Calculated properties

compound, system, theory, remark, result
Cu(100) (clean surface), "ordered monolayer of the thiol C11H25NS (R-SH → RS* + ½ H2, R = 11-aminoundecyl), molecular coverage 3.94 nm⁻², 1 per periodic cell", BEEF-vdW on rev-vdW-DF2 geometries, this kind of calculation missed its lab check; without the metal adatoms that real thiolates bind; such changes were mostly too negative, change in work function on coating -2.41 eV
gaseous InMe(CF3), name: methyl(trifluoromethyl)indium, binary-encounter-Bethe (BEB) theory on G0W0 levels//ωB97X-D3(BJ), not checked against measurements, total electron-impact ionization cross section at 8 eV 0.00123 Å²; total electron-impact ionization cross section at 10 eV 0.256 Å²; total electron-impact ionization cross section at 12 eV 0.659 Å²; total electron-impact ionization cross section at 15 eV 1.41 Å²; total electron-impact ionization cross section at 20 eV 3.55 Å²; total electron-impact ionization cross section at 30 eV 7.26 Å²
amorphous InZnO_x (In/Zn = 2/1), "O atom (neighbours In at 2.02 Å (which has 5 O), In at 2.11 Å (6 O), In at 2.12 Å (6 O); 2.58 Å from the defect) at interstitial H (charge -1; as H on metal; nearest metals In at 1.8 Å, In at 2.1 Å, In at 2.4 Å, Zn at 3.0 Å and Zn at 3.1 Å)", r2SCAN, such values missed their lab check; a learned potential made the glass; usually not the lowest form at this charge, quadrupole coupling C_Q of ¹⁷O 4.45 MHz; field-gradient asymmetry η 0.46
amorphous SiO2 capped with amorphous Al2O3, Al atom (bonded to 4 O at 1.71 to 1.83 Å; 3.0 Å from the defect's centre; 5.4 Å into the amorphous Al2O3 from the interface) at an O vacancy (charge 0; 5.2 Å into the amorphous Al2O3 from the interface) in a stack, HSE06 ΔSCF, atoms' shifts narrowly missed their lab check; one small model of the interface; the frozen core made Al's shifts 12% off in test molecules, core-level Al 2p binding-energy shift (relative to the same atom without the defect) -0.21 eV